Simulation summary

* Al1 In5 P4 Sb2 in Pmm2, no. 25, neutral Al antisite on the Sb site (Al_Sb), cell size N_atoms = 24: r²SCAN calculated E_LUMO − E_HOMO 0.000 eV
* ordered In0.25Ga0.25Al0.5P in R3m, no. 160, neutral P vacancy (V_P) (next to 1 Al and 3 In), cell size N_atoms = 32: PBE0 calculated E_LUMO − E_HOMO 0.000 eV
* Cu6 S8 Se4 Sn3 Zn3 in Cm, no. 8, Zn-site Ga (Ga_Zn) (site 1 of 3), 1/6 substitution: optB88-vdW calculated E_LUMO − E_HOMO 0.000 eV
* Bi8 La4 Zn3 in Fmm2, no. 42, neutral Zn antisite on the Bi site (Zn_Bi) (site 2 of 3), cell size N_atoms = 30: r²SCAN calculated E_LUMO − E_HOMO 0.000 eV